DFT results

Formula  Case  Functional  Remark  Result
amorphous InGaZnO4  O atom (bonded to 2 In, 1 Ga and 1 Zn; 3.07 Å from the defect) at an O vacancy holding two H (charge +2; as one H on metal and a hydroxyl; the missing O was bonded to 1 In, 1 Ga and 1 Zn; nearest metals Zn at 1.9 Å, Ga at 2.0 Å, In at 2.5 Å, Ga at 2.7 Å and Ga at 3.1 Å)  HSE06 on r2SCAN geometries  such values missed their lab check; a learned potential made the glass  ¹⁷O quadrupole coupling constant (C_Q) -2.05 MHz
OH-terminated amorphous SiO2 (4.1 OH nm⁻²)  (cyclopentadienyl)tris(dimethylamido)hafnium adsorbed on a full inhibitor layer of trimethoxy(phenyl)silane (bound by SiPh(OMe)3 + H* → SiC8H11O2* + CH4O; 2.1 per nm²), A = 1.45 nm² per cell  transition-state theory on HSE06-D3(BJ)//r2SCAN+rVV10  not checked against measurements; one patch of a glass that a learned potential made; the slab has a lower form; with estimated vibrations  Arrhenius activation energy of molecular desorption at 250 °C 0.69 eV; log10(k_des/s⁻¹) for molecular desorption at 150 °C 10.8; log10(k_des/s⁻¹) for molecular desorption at 250 °C 12.4
Al2O3/cation-terminated In0.5Ga0.5As(001)  As atom (bonded to 2 Ga at 2.42 to 2.49 Å and 2 In at 2.64 to 2.66 Å; 4.0 Å from the defect's centre; 7.8 Å into the In0.5Ga0.5As from the interface) at an As vacancy (charge +1; 7.9 Å into the In0.5Ga0.5As from the interface) in a stack  PBEsol ΔSCF on HSE06 geometries  atoms' shifts narrowly missed their lab check; one small model of the interface; the alloy is an ordered stand-in  change in the same atom's As 3d binding energy on introducing the defect 0.34 eV; As 3d core-level shift in the initial-state approximation, with respect to the same atom in the absence of the defect 0.37 eV; final-state term of ΔEB(As 3d) relative to the same atom in the defect-free model -0.03 eV
hexagonal gallium nitride  Fe on the Ga site paired with a N vacancy, charge +2, spin 2, about Cs symmetry, nucleus: Ga with 4 N at 1.94 to 1.97 Å, 3.03 Å from the atom with the most spin, mean of 2 alike  PBEsol on HSE06 geometries  -  ⁶⁹Ga quadrupole coupling constant 7.22 MHz; integrated spin magnetization in the atom's Voronoi volume 0.010 electrons
silicon-I  interstitial Os, charge -1, spin 1/2, about D2d symmetry, nucleus: Si with 4 Si at 2.35 to 2.36 Å, 5.95 Å from the atom with the most spin, mean of 4 alike  HSE06  -  integrated spin magnetization in the atom's Voronoi volume -0.002 electrons
the aqueous equilibrium [Cu(H2O)4]⁺ + CH3O3S⁻ ⇌ [Cu(CH3O3S)(H2O)3] + H2O  ligand, in any protonation state: methanesulfonate  r2SCAN-D4/SMD//B3LYP-D4 with 12 explicit outer waters  the same calculation in ωB97M-V/SMD missed its lab check; the method's mean absolute error on like measurements is 1.9 log units  base-10 logarithm of the binding constant K at 25 °C 0.5
gaseous SF4Cl  name: chlorotetrafluorosulfur  PBE0-D3(BJ)//ωB97X-D3(BJ)  not checked against measurements  vertical ionisation energy (VIE) 10.99 eV; vertical electron affinity EA_v 2.95 eV; vertical photodetachment energy of the anion 4.83 eV
reaction Ru(PhEt)* → Ru(cyclo[C(CH2CH2)CHCHCHCHCH])* + H* on Ru(10-15)  PhEt: ethylbenzene  harmonic transition-state theory on RPBE//rev-vdW-DF2  -  log10(kf/s⁻¹) at 200 °C 9.3; log10(kf/s⁻¹) at 300 °C 9.9; log10(kf/s⁻¹) at 400 °C 10.3; log10 of the reverse rate constant in s⁻¹ at 300 °C, per site at unit coverages 6.2